DFT results

DFT (r2SCAN) predicts that wurtzite-structure AlN with 6.25% cation-site occupancy by germanium and 2.08% charge-compensating metal-site vacancies (fully relaxed, single Al₄₄Ge₃N₄₈ SQS, single domain) (remark: not checked against measurements) has an elastic modulus C11 of 387 GPa, an elastic modulus C12 of 131 GPa, an elastic modulus C13 of 102 GPa, an elastic modulus C33 of 367 GPa and an elastic modulus C44 of 118 GPa.
DFT (r2SCAN) predicts that Ba- and Ta-codoped o-ZrO₂ (Pca2₁), Ba at 3.12% and Ta at 6.25% of the cation sublattice (σ = 0, Zr₂₉Ta₂BaO₆₄ SQS (one configuration), monodomain, direction 1 = longest axis, direction 3 = +P defined from the fluorite structure) (remark: not checked against measurements) has an elastic modulus C11 of 314 GPa, an elastic modulus C22 of 363 GPa, an elastic modulus C33 of 347 GPa, an elastic modulus C23 of 121 GPa, an elastic modulus C13 of 90 GPa and an elastic modulus C12 of 123 GPa.
DFT (PBEsol) predicts that wurtzite-type ZnO with beryllium substituted on 50% of the cation sites (fully relaxed, single Zn₂₄Be₂₄O₄₈ SQS, single domain) (remark: not checked against measurements) has an elastic modulus C11 of 267 GPa, an elastic modulus C12 of 127 GPa, an elastic modulus C13 of 113 GPa, an elastic modulus C33 of 275 GPa and an elastic modulus C44 of 65 GPa.
r²SCAN+rVV10 predicts that ZnO (wurtzite), Li content 4.17% and Y content 4.17% of cation sites (fully relaxed, single Zn₄₄Li₂Y₂O₄₈ SQS, single domain) (remark: not checked against measurements) has an elastic modulus C11 of 195 GPa, an elastic modulus C12 of 125 GPa, an elastic modulus C13 of 112 GPa, an elastic modulus C33 of 187 GPa and an elastic modulus C44 of 35 GPa.
r²SCAN+rVV10 predicts that polar o-ZrO₂ with 3.12% of the cations replaced by Ba and 1.56% of the O sites left vacant as compensation ((001) layer strained biaxially by +1%, random alloy modelled by a single Zr₃₁BaO₆₃ SQS, no domain walls, long axis as 1 and polarization direction as 3, fluorite taken as the nonpolar reference) (remark: not checked against measurements) has an elastic modulus C11 of 306 GPa, an elastic modulus C22 of 341 GPa, an elastic modulus C33 of 338 GPa, an elastic modulus C23 of 107 GPa, an elastic modulus C13 of 88 GPa and an elastic modulus C12 of 104 GPa.
hybrid DFT (HSE06) gives AlN (wurtzite), Mg content 33.3% and V content 16.7% of cation sites (fully relaxed, single Al₂₄Mg₁₆V₈N₄₈ SQS, single domain) (remark: not checked against measurements) an elastic modulus C11 of 288 GPa, an elastic modulus C12 of 123 GPa, an elastic modulus C13 of 107 GPa, an elastic modulus C33 of 195 GPa and an elastic modulus C44 of 88 GPa.
r²SCAN+rVV10 gives Sc- and Nb-codoped o-ZrO₂ (Pca2₁), Sc at 12.5% and Nb at 12.5% of the cation sublattice (σ = 0, Zr₂₄Sc₄Nb₄O₆₄ SQS (one configuration), monodomain, direction 1 = longest axis, direction 3 = +P defined from the fluorite structure) (remark: not checked against measurements) an elastic modulus C11 of 342 GPa, an elastic modulus C22 of 373 GPa, an elastic modulus C33 of 365 GPa, an elastic modulus C23 of 119 GPa, an elastic modulus C13 of 93 GPa and an elastic modulus C12 of 127 GPa.
DFT-LDA gives wurtzite-type AlN with scandium substituted on 16.7% of the cation sites ((0001)-oriented film at +2% biaxial strain, single Al₄₀Sc₈N₄₈ special quasirandom structure, monodomain) (remark: not checked against measurements) an elastic modulus C11 of 323 GPa, an elastic modulus C12 of 134 GPa, an elastic modulus C13 of 128 GPa, an elastic modulus C33 of 211 GPa and an elastic modulus C44 of 118 GPa.
DFT (r2SCAN) predicts that Be/O co-substituted wurtzite AlN (4.17% of cation sites Be, 4.17% of anion sites O) (fully relaxed, single Al₄₆Be₂N₄₆O₂ SQS, single domain) (remark: not checked against measurements) has an elastic modulus C11 of 392 GPa, an elastic modulus C12 of 131 GPa, an elastic modulus C13 of 103 GPa, an elastic modulus C33 of 379 GPa and an elastic modulus C44 of 121 GPa.
DFT (PBEsol) gives wurtzite-type AlN with scandium substituted on 8.33% of the cation sites ((0001)-oriented film at +1% biaxial strain, single Al₄₄Sc₄N₄₈ special quasirandom structure, monodomain) (remark: not checked against measurements) an elastic modulus C11 of 338 GPa, an elastic modulus C12 of 128 GPa, an elastic modulus C13 of 115 GPa, an elastic modulus C33 of 275 GPa and an elastic modulus C44 of 111 GPa.
r²SCAN+rVV10 gives Al- and Ta-codoped o-HfO₂ (Pca2₁), Al at 12.5% and Ta at 12.5% of the cation sublattice (σ = 0, Hf₂₄Al₄Ta₄O₆₄ SQS (one configuration), monodomain, direction 1 = longest axis, direction 3 = +P defined from the fluorite structure) (remark: not checked against measurements) an elastic modulus C11 of 210 GPa, an elastic modulus C22 of 373 GPa, an elastic modulus C33 of 353 GPa, an elastic modulus C23 of 111 GPa, an elastic modulus C13 of 28 GPa and an elastic modulus C12 of 79 GPa.
DFT (r2SCAN) gives polar o-HfO₂ with 3.12% of the cations replaced by Co and 1.56% of the O sites left vacant as compensation (σ = 0, Hf₃₁CoO₆₃ SQS (one configuration), monodomain, direction 1 = longest axis, direction 3 = +P defined from the fluorite structure) (remark: not checked against measurements) an elastic modulus C11 of 368 GPa, an elastic modulus C22 of 398 GPa, an elastic modulus C33 of 401 GPa, an elastic modulus C23 of 129 GPa, an elastic modulus C13 of 108 GPa and an elastic modulus C12 of 138 GPa.
DFT-LDA predicts that wurtzite-type AlN with yttrium substituted on 16.7% of the cation sites ((0001)-oriented film at -1% biaxial strain, single Al₄₀Y₈N₄₈ special quasirandom structure, monodomain) (remark: not checked against measurements) has an elastic modulus C11 of 321 GPa, an elastic modulus C12 of 153 GPa, an elastic modulus C13 of 128 GPa, an elastic modulus C33 of 297 GPa and an elastic modulus C44 of 86 GPa.
r²SCAN+rVV10 predicts that polar orthorhombic (Pca21) HfO2 with Sr on 6.25% of the cation sites and compensating vacancies on 3.12% of the O sites, with the dopants filling adjacent cation planes in turn, normal to the polar phase's b axis (stress-free, Hf30Sr2O62 cell, single domain, axis 1 the long one and 3 along the polarization as counted from fluorite) (remark: not checked against measurements) has an elastic modulus C11 of 343 GPa, an elastic modulus C22 of 365 GPa, an elastic modulus C33 of 383 GPa, an elastic modulus C23 of 126 GPa, an elastic modulus C13 of 105 GPa and an elastic modulus C12 of 133 GPa.
r²SCAN+rVV10 predicts that AlN (wurtzite), Ga content 8.33% and Gd content 8.33% of cation sites (fully relaxed, single Al₄₀Ga₄Gd₄N₄₈ SQS, single domain) (remark: not checked against measurements) has an elastic modulus C11 of 349 GPa, an elastic modulus C12 of 138 GPa, an elastic modulus C13 of 112 GPa, an elastic modulus C33 of 338 GPa and an elastic modulus C44 of 99 GPa.
hybrid DFT (HSE06) gives wurtzite-type GaN with lanthanum substituted on 8.33% of the cation sites (fully relaxed, single Ga₄₄La₄N₄₈ SQS, single domain) (remark: not checked against measurements) an elastic modulus C11 of 309 GPa, an elastic modulus C12 of 128 GPa, an elastic modulus C13 of 103 GPa, an elastic modulus C33 of 336 GPa and an elastic modulus C44 of 84 GPa.